DFT results

DFT (r2SCAN) run on Sb₄O₇ (No. 2) finished: mean Bader charge on antimony atoms = 2.27 e, mean Bader charge on oxygen atoms = -1.30 e
DFT (r2SCAN) run on zinc metavanadate (ZnV₂O₆) (No. 2) finished: mean Bader charge on zinc atoms = 1.47 e, mean Bader charge on vanadium atoms = 2.31 e, mean Bader charge on oxygen atoms = -1.01 e